Q: What does r2SCAN give for orthorhombic Ta14WSn (Cmmm, orthorhombic)?
A: The CIELAB lightness L* is 76, the a* is 2, the b* value is 4 and the C* value in CIELAB color space is 5.

Q: What does r2SCAN give for tetragonal Ca2MgPt7P3 (I-4m2, tetragonal)?
A: The CIELAB lightness L* is 79, the a* is 2, the b* value is 6 and the C* value in CIELAB color space is 6.

Q: What does r2SCAN give for orthorhombic Y3MgCuAu2In2 (Amm2, orthorhombic)?
A: The CIELAB lightness L* is 79, the a* is 3, the b* value is 4 and the C* value in CIELAB color space is 5.

Task: estimate the r2SCAN result for hexagonal Mg3Ga (P63/mmc, hexagonal).
Answer: CIELAB lightness L* 92, a* -1, b* value -2 and C* value in CIELAB color space 3

Q: What does r2SCAN give for monoclinic Y6SiP2S3 (C2/m, monoclinic)?
A: The CIELAB lightness L* is 58, the a* is 2, the b* value is -1 and the C* value in CIELAB color space is 2.

Q: What does r2SCAN give for tetragonal SrNiRhSb2 (P4/nmm, tetragonal)?
A: The CIELAB lightness L* is 72, the a* is 2, the b* value is 16 and the C* value in CIELAB color space is 16.

Task: estimate the r2SCAN result for SrCoIrB2 (I-4m2).
Answer: CIELAB lightness L* 70, a* 0.00, b* value 14 and C* value in CIELAB color space 14

Q: What does r2SCAN give for cubic AuGaSn (F-43m, cubic)?
A: The CIELAB lightness L* is 90, the a* is -4, the b* value is 4 and the C* value in CIELAB color space is 5.

Task: estimate the r2SCAN result for hexagonal Zr3Ir2CuAl3 (P-62m, hexagonal).
Answer: CIELAB lightness L* 80, a* -1, b* value 3 and C* value in CIELAB color space 3

Q: What does r2SCAN give for orthorhombic CaAg3In2 (Cmcm, orthorhombic)?
A: The CIELAB lightness L* is 88, the a* is -1, the b* value is 2 and the C* value in CIELAB color space is 2.

Q: What does r²SCAN+rVV10 give for monoclinic AlSbSe4 (C2/m, monoclinic)?
A: The CIELAB lightness L* is 60, the a* is -2, the b* value is -2 and the C* value in CIELAB color space is 3.

Q: What does r2SCAN give for tetragonal La2Pt4ZnAl3 (P-4m2, tetragonal)?
A: The CIELAB lightness L* is 78, the a* is 1, the b* value is 7 and the C* value in CIELAB color space is 7.